Computed values

Compound, Symmetry, System, Method, Remark, Result
2H-tungsten diselenide, "P6_3/mmc, #194", "complex formed by a P atom occupying a Se lattice site and the Se vacancy (PSe–VSe), 2H polytype, at the measured lattice, charge -1, atom: P with 3 W at 2.42 to 2.46 Å, part of the defect", HSE06 ΔSCF on r2SCAN geometries, "such values missed their lab check, which had only other elements", P 2p BE shift referenced to the phosphorus-on-selenium defect with charge -1 0.04 eV
"(Mg, Mo)-codoped w-GaN with Mg on 12.5% and Mo on 4.17% of cation sites", -, "zero stress, one Ga40Mg6Mo2N48 special quasirandom structure (SQS)", HSE06, the same calculation in r2SCAN+rVV10 missed its lab check, electronic dielectric constant in the basal plane 5.30; high-frequency dielectric constant parallel to the c axis 5.51
"TiN(111) surface with a full O monolayer at bulk-continuation N sites, one in three O present as O-H", -, "reaction O-H* + HfI4 → O-HfI3* + HI, surface cell area 0.93 nm²", rev-vdW-DF2//r2SCAN+rVV10, not checked against measurements, reaction energy from the separated reactants to the adsorbed products -0.94 eV; reaction energy from the separated reactants to the separated products -0.59 eV; desorption energy of the gaseous by-product 0.35 eV
ordered Hf0.5Zr0.5O2, "Pc, #7", "oxygen divacancy (VO–VO), polar orthorhombic phase, Hf and Zr in alternate (001) planes, charge +1, spin 1/2, on the O site with 1 Hf and 2 Zr at a mean 2.11 Å and the O site with 2 Hf and 2 Zr at a mean 2.19 Å, about C1 symmetry, nucleus: Zr with 6 O at 2.10 to 2.21 Å, with the most spin", PBEsol on HSE06 geometries, the isotropic part is numerically unsure by about 3 MHz; the isotropic part lacks core polarization, a_iso(⁹¹Zr) -104 MHz
fluorite-type cobalt disilicide, "Fm-3m, #225", "no grain boundaries, completely diffuse surface scattering, orientation average", r2SCAN + a Boltzmann size-effect model, not checked against measurements; its bulk resistivity comes from a calculation that missed its lab check, "line resistivity at 295 K (5 nm CD, aspect ratio 1) 27.1 μΩ·cm; line resistivity at 295 K (10 nm CD, aspect ratio 1) 17.8 μΩ·cm; line resistivity at 295 K (20 nm CD, aspect ratio 1) 13.1 μΩ·cm; line resistivity at 295 K (50 nm CD, aspect ratio 1) 10.4 μΩ·cm"
OH-terminated amorphous HfO2 (6.7 OH nm⁻²), -, "methoxo(methyl)bis(methylcyclopentadienyl)hafnium adsorbed on a full inhibitor layer of butylphosphonic acid (bound by BuPO3H2 + OH* → PC4H10O3* + H2O; 3.3 per nm²), surface cell area 1.19 nm²", transition-state theory on r2SCAN+rVV10, not checked against measurements; one patch of a glass that a learned potential made; with estimated vibrations, Arrhenius E_des for intact molecular desorption at 250 °C 0.80 eV; log10 of the pre-exponential factor for molecular desorption in s⁻¹ at 250 °C 18.8; log10(k_des/s⁻¹) for molecular desorption at 150 °C 9.2; log10(k_des/s⁻¹) for molecular desorption at 250 °C 11.1; log10(k_des/s⁻¹) for molecular desorption at 350 °C 12.3
clean (110) facet of Mo, -, "reaction [C4H9O3P]H* + MoO2Cl2 → [C4H9O3P]MoOCl2(OH)* at a full inhibitor layer of butylphosphonic acid (bound by BuPO3H2 → PC4H10O3* + ½ H2; 5.9 per nm²), 10 Pa gas pressure, 1.54 nm² cell", transition-state theory on optB88-vdW//r2SCAN+rVV10, "not checked against measurements; a higher saddle may lie on the way; the adsorbed precursor is ionized, so this holds only at about one per cell; with estimated vibrations", Arrhenius Ea of the reaction from the adsorbed state at 400 °C 2.99 eV; decadic logarithm of the rate coefficient in s⁻¹ for reaction out of the adsorbed state at 400 °C -10.9
gas-phase dissociative electron attachment e⁻ + ZnH(OtBu) → Zn(OtBu)⁻ + H, -, -, CCSD(T)//ωB97X-D3(BJ), not checked against measurements, thermochemical threshold Eth(0 K) 1.76 eV
Al0.25Ga0.75N with Si3N4 films on its polar faces, -, N atom (bonded to 1 Si at 1.91 Å and 3 Ga at 1.97 to 2.17 Å; 5.1 Å from the defect's centre; 0.6 Å into the Al0.25Ga0.75N from the interface at the N face (000-1) of Al0.25Ga0.75N) at an N vacancy (charge +3; 2.3 Å into the amorphous Si3N4 from the interface at the N face (000-1) of Al0.25Ga0.75N) in a stack, r2SCAN ΔSCF on HSE06 geometries, atoms' shifts narrowly missed their lab check; one small model of the interface; includes a wider rearrangement of the stack, N 1s core-level shift relative to the same atom in the defect-free structure 2.09 eV
substrate-free film of 16 cation planes cut parallel to (210) from a halite-type MgO crystal (Fm-3m), -, "2×1 in-plane cell, uptake of 4 H2O per face per 39 Å²", r2SCAN on r2SCAN+rVV10 geometries, not checked against measurements, energy relative to the bulk rock salt (Fm-3m) phase and free H2O at 0 K -91.5 meV per cation
InGaZnO4 (amorphous), -, "In atom (with a share of the trapped electrons; neighbours O at 2.07, 2.17 and 2.19 Å; nearest metal Ga at 2.66 Å; 1.62 Å from the defect) at an O vacancy (charge 0; the missing O was bonded to 1 In, 1 Ga and 1 Zn; nearest metals In at 1.6 Å, Ga at 1.7 Å, Zn at 2.2 Å, Zn at 3.0 Å and Ga at 3.6 Å)", HSE06 ΔSCF on r2SCAN geometries, not checked against measurements; a learned potential made the glass, core-electron binding energy shift ΔCEBE of In 3d from the In mean in the defect-free film 0.15 eV
the gas-phase reaction Ir(iPr-amd)(CO)2 + H2 → IrH(CO)2 + HiPr-amd, -, "iPr-amd: N,N'-diisopropylacetamidinato", PBE0-D3(BJ), -, "size of the imaginary frequency along the reaction coordinate at the transition state 239 1/cm; interatomic distance of the breaking hydrogen-hydrogen bond in the transition structure 0.858 Å; r‡(Ir···N), breaking 2.581 Å; d(N-H) of the forming bond in the transition state 1.780 Å; d(Ir-H) of the forming bond in the transition state 1.827 Å"
reaction Si2* → 2 Si* on Ni/Si-terminated NiSi(111), -, -, harmonic transition-state theory on optB88-vdW//rev-vdW-DF2, "the same calculation in rev-vdW-DF2 missed its lab check on barriers; an adsorbate's atoms are at most weakly bonded to each other; the barrier may be far too high, as the path may not begin at the reactant's lowest pose", log10(kf/s⁻¹) at 200 °C 5.6; log10(kf/s⁻¹) at 300 °C 6.8; log10(kf/s⁻¹) at 400 °C 7.6
reaction (EtCp)* → cyclo[C(CHCH3)CHCHCHCH]* + H* on Al/Ir-terminated IrAl(110), -, -, optB88-vdW//rev-vdW-DF2, not checked against measurements, reaction energy with each species adsorbed separately -0.30 eV
CaF2 (calcium fluoride), "Fm-3m, #225", Ru atom occupying a Ca lattice site (RuCa), r2SCAN, this charge state isn't settled, "distance between Ru and its nearest neighbor F in the +1 charge state 2.08 Å; Ru displacement from the ideal lattice site, charge state +1 0.00 Å; distance between Ru and its nearest neighbor F in the 0 charge state 2.35 Å; Ru displacement from the ideal lattice site, charge state 0 0.00 Å; distance between Ru and its nearest neighbor F in the -1 charge state 2.11 Å; Ru displacement from the ideal lattice site, charge state -1 1.28 Å"
gaseous Hf(MeCp)(NMe2)2⁺, -, cation of: bis(dimethylamido)(methylcyclopentadienyl)hafnium, ωB97M-V//ωB97X-D3(BJ), -, multiplicity of the most stable spin state 1
"methylated a-SiO2 representing SiOCH, with surface densities of 2.8 nm⁻² for Si-CH3 and 1.4 nm⁻² for OH", -, "methylsilane adsorbed, surface cell area 1.45 nm²", transition-state theory on HSE06-D3(BJ)//r2SCAN+rVV10, not checked against measurements; one patch of a glass that a learned potential made; the slab may have a lower form, Arrhenius E_des for intact molecular desorption at 250 °C 0.41 eV; log10(k_des/s⁻¹) for molecular desorption at 150 °C 10.1; log10(k_des/s⁻¹) for molecular desorption at 250 °C 11.0; log10(k_des/s⁻¹) for molecular desorption at 350 °C 11.6; log10(k_des/s⁻¹) for molecular desorption at 450 °C 12.1
amorphous Al2O3 between TiN(001) electrodes with 5.2 more O per nm², -, Al atom (bonded to 4 O at 1.78 to 1.80 Å; 3.2 Å into the amorphous Al2O3 from the electrode's outer plane) in a stack, PBEsol ΔSCF on r2SCAN geometries, "atoms' shifts narrowly missed their lab check; one small model of the interface; the stack has a lower, rebuilt form; the oxide's binding energies are probably too high", "Al 2p binding energy relative to the Fermi level, calibrated to one measured line 74.18 eV"
(0001) plane of graphite, -, "one impact of a neutral 14 eV Ar atom, 60° off-normal incidence, aimed along a line 1.74 Å from one top-layer C atom and 1.03 Å from another, substrate temperature 0 K, depths relative to the highest substrate atom, negative above it", r2SCAN molecular dynamics, "one trajectory, not a mean", projectile depth d(t = 43.7 fs) -1.97 Å; projectile depth d(t = 51.1 fs) -1.91 Å; projectile depth d(t = 70.3 fs) -2.11 Å; projectile depth d(t = 89.6 fs) -2.55 Å; projectile depth d(t = 108.9 fs) -3.06 Å; projectile depth d(t = 128.1 fs) -3.59 Å
atomic F adsorbed on Mo/N-terminated β-Mo2N(001), -, -, optB88-vdW//rev-vdW-DF2, the same calculation in rev-vdW-DF2 missed its lab check, E_ads (negative if bound) -5.33 eV; ΔEf [HF(g)/H2(g) reference] -1.54 eV
"In(CH3)3 + SiCl2 → In(SiCl2CH3)(CH3)2 (insertion, gas phase)", -, -, CCSD(T)//ωB97X-D3(BJ), -, enthalpy of reaction at 298 K -197.0 kJ/mol
the reaction CH3C(C)(CH3)NH2* → CH3C(C)CH3* + NH2* on Ru(0001), -, -, optB88-vdW//rev-vdW-DF2, not checked against measurements, reaction energy with each species adsorbed separately -0.38 eV
Si0.5Ge0.5(100)(2×1) with one H per dimer atom, -, "etch step (*Si)GeF3 + HF(g) + H2O(g) → *SiH + GeF4(g) + H2O(g) (HF breaking the last Ge-Si back bond, with H2O as the proton's relay; once the site has reacted with 2 HF), initial first coordination shell of one Ge: F at 1.72, 1.74, 1.74 Å and Si at 2.39 Å, in-plane cell area 1.22 nm²", r2SCAN+rVV10, not checked against measurements; one random arrangement of the alloy, "E_coads of both molecules before reaction (negative if bound) -0.91 eV; reaction energy from the separated reactants to the separated products 0.25 eV; energy of the adsorbed products relative to the separated reactants, before desorption 0.09 eV; energy required to desorb both product molecules into the gas phase 0.17 eV"
"vacancy-compensated ZrO2:La (space group P42/nmc, 12.5 at.% La on a cation basis, 3.12% of O sites empty, dopants successively filling neighboring cation planes ⊥ b of the polar phase)", -, "variable-cell relaxation to zero stress, Zr28La4O62 supercell", r2SCAN+rVV10, "the tetragonal cell is distorted, and is tetragonal only on average", average Bader charge of La 2.15 e; average Bader charge of Zr 2.68 e; average Bader charge of O -1.35 e
the gas-phase reaction RhI3 + NH3 → RhI2(NH2) + HI, -, -, CCSD(T)//PBE0-D3(BJ), not checked against measurements; a ground state's spin is unsure, reaction enthalpy at 298 K 81.6 kJ/mol
hexagonal lanthanum oxide, "P-3m1, #164", "Cl atom occupying an O lattice site (ClO), Wyckoff 1a site, coordinated by 6 La and 6 O, mean neighbour distance 2.94 Å", HSE06, -, "distance between Cl and its nearest neighbor La in the +1 charge state 2.91 Å; Cl displacement from the ideal lattice site, charge state +1 0.00 Å; distance between Cl and its nearest neighbor La in the 0 charge state 2.90 Å; Cl displacement from the ideal lattice site, charge state 0 0.00 Å"
WSi2, I4/mmm, "randomly placed B atoms on Si sites, 5.8 per 100 lattice sites, or 9% of the Si sites", r2SCAN on PBEsol geometries, -, approx. W share of PDOS(EF) 94 %; approx. Si share of PDOS(EF) 5 %; approx. B share of PDOS(EF) 1 %
"amorphous MoO3, OH coverage 4.1 nm⁻² (native MoOx model)", -, "reaction C6H6N* + H2O → aniline + OH* at a full inhibitor layer of aniline (bound by aniline + OH* → C6H6N* + H2O; 2.7 per nm²), 10 Pa gas pressure, 1.46 nm² cell", transition-state theory on HSE06-D3(BJ)//r2SCAN+rVV10, "r2SCAN+rVV10 missed its lab check on layers' densities and losses; from a constrained structure, not a true saddle; one patch of a glass that a learned potential made; with estimated vibrations", "lg(r_net / s⁻¹) per site, competing pathways excluded, T = 150 °C -4.1; lg(r_net / s⁻¹) per site, competing pathways excluded, T = 250 °C -2.7; lg(r_net / s⁻¹) per site, competing pathways excluded, T = 350 °C -1.7; lg(r_net / s⁻¹) per site, competing pathways excluded, T = 450 °C -1.0"
H_O in a-InGaO (In:Ga = 3:1), -, "EF − E_CBM = 0, vs. ½O2 and ½H2", HISS, a learned potential made the glass; not checked against measurements, site-to-site variation (standard deviation) of ΔHf for the defect with charge +1 0.44 eV
amorphous phase of Si2N2O, -, "reaction Si-N + NH3 → Si-NH2 + H-N of one molecule with one Si-N bond, at one 1.87 Å bond picked for a low product, with the attacked Si bonded to 1 O and 3 N, and the leaving N to 3 Si at angles of 89° and 153° to the bond, in the product", r2SCAN+rVV10, a learned potential made the glass, Bader charge on Si at the site of attack 3.14 e; Bader charge of the leaving nitrogen -2.09 e; Bader effective charge of the N atom originating from the molecule -1.61 e; Bader charge q(H) of the transferred atom 0.52 e
gaseous AlMe2(O2CH), -, name: (formato)dimethylaluminium, PBE0-D3(BJ)//ωB97X-D3(BJ), not checked against measurements, vertical IP 9.71 eV; IE_ad 8.96 eV
product complex of the gas-phase reaction Ru(C2H5)Cp(CO)2 + SiCl(OSiH3)3 → RuCpCl(CO)2 + Si(OSiH3)3(CH2CH3), -, singlet; second reactant: a molecular model of a chloride; surface modeled: silica, ωB97X-D3(BJ), -, separation of the silicon and carbon atoms between which the reaction forms a bond 1.84 Å; Mayer bond order (MBO) of the Si–C bond created during the reaction 1.16